DFT results

When the O atom (of those within 4 Å) whose 1s level changes most at an O vacancy holding one H (charge -1; with two electrons trapped on metals) in amorphous In-Ga oxide (In:Ga = 1:2) is calculated with HSE06 on r2SCAN geometries (remark: such values missed their lab check; a learned potential made the glass; some sites may ionize in a larger cell; some sites aren't minima in HSE06; some sites include a lasting rearrangement of the glass; most sites are probably less stable than at charge +1), the 3-site mean of the magnitude of C_Q = eQV_zz/h for O-17 bound to 2 In and 2 Ga is 3.14 MHz and the 8-site mean of the magnitude of C_Q = eQV_zz/h for O-17 bound to 1 In and 2 Ga is 5.10 MHz.